Simulation summary

| Formula | Symmetry | System | Method | Remark | Result |
|---|---|---|---|---|---|
| Pd2AuTe6 | P-31m | +1.2% biaxial strain in the (0001) plane | r2SCAN | - | theoretical electronic band gap 0.00 eV |
| SnSSe | P63mc | +2% biaxial strain in the (0001) plane | LDA | - | atomic volume 23.7 Å^3/atom |
| monoclinic BaHfAsPO$_{8}$ | No. 8 | under biaxial strain of +0.8% in the (100) plane | mBJ | doubtful | hole effective mass (harmonic mean over directions) 6.022 m_e |
| Sn4HfZr3S12 | Pm | - | r2SCAN | - | atomic volume 24.8 Å^3/atom |
| MgTlO6I | P312 | - | SevenNet-0 (machine-learned potential) | - | Hill-averaged shear modulus G$_{H}$ 41.95 GPa; Young's modulus (Voigt–Reuss–Hill average) 110.0 GPa; single-crystal elastic constant C11 179.9 GPa; single-crystal elastic constant C12 85.19 GPa; single-crystal elastic constant C13 59.97 GPa; single-crystal elastic constant C33 124.7 GPa |
| Au2CdSiSe3Te | Cm | - | LMBJ | - | electron band mass 0.15 m_e |
| Sc3Hf2N4 | R-3m | - | r2SCAN-L | - | density of electronic states g(E) within roughly 0.2 eV on either side of the Fermi level 0.332 states/eV per atom |
| NbCu3Al | Cmcm | - | HSE06 | - | density of electronic states g(E) within roughly 0.2 eV on either side of the Fermi level 0.362 states/eV per atom |
| orthorhombic ordered Hf$_{0.25}$Ti$_{0.75}$O$_{2}$ | No. 21 | - | r2SCAN | - | a 5.415 angstrom; b-axis lattice constant 9.851 angstrom; unit cell dimension c 5.422 angstrom; volumetric mass density 5.168 g/cm^3; average nearest-neighbor distance 1.944 angstrom |
| tetragonal MnRu$_{2}$In$_{3}$ | No. 123 | - | LDA | - | formation energy per atom 0.15 eV/atom |
| monoclinic SnGe$_{12}$Pb$_{3}$ | No. 6 | - | r2SCAN | - | average nearest-neighbor distance at the 4-coordinate Pb site 2.706 angstrom |
| trigonal B$_{2}$Al$_{2}$NP$_{3}$ | No. 156 | - | HSE06 | - | theoretical electronic band gap 0.48 eV |
| trigonal LaHfSbO$_{6}$ | No. 149 | - | r2SCAN | - | atomic volume 14.4 Å^3/atom |
| Sc4Ir3 | R-3m | - | SevenNet-0 (machine-learned potential) | - | formation energy per atom -0.93 eV/atom |
| zinc-blende BeS | No. 216 | under biaxial strain of +0.75% in the (111) plane | HSE06 | - | atomic volume 14.4 Å^3/atom |
| CoNi12Li3 | P4/mmm | - | r2SCAN | - | aggregate shear-wave velocity V$_{S}$ 3.105 km/s; θ$_{D}$ from elastic constants 470.9 K |